Calculated properties

HSE06+D3 gives Hf4Te3SeH4I4 [R3m] an enthalpy of mixing ΔH_mix from the R3m end members HfTeHI and HfSeHI of 1.507 meV atom⁻¹.